r2SCAN+rVV10 gives BaTiO3 (perovskite, 8 f.u. cell, 2 Sr in place of Ba, 2 Zr in place of Ti) (space group Cm, single quasi-random configuration, relaxed stress-free cell) (remark: not checked against measurements) a mean bond length of Sr of 2.797 Å, a shortest bond of Sr of 2.668 Å, an effective coordination number of Sr of 11.3, a largest displacement of Sr from its ideal site of 0.20 Å, a mean bond length of Ba of 2.863 Å and a shortest bond of Ba of 2.773 Å.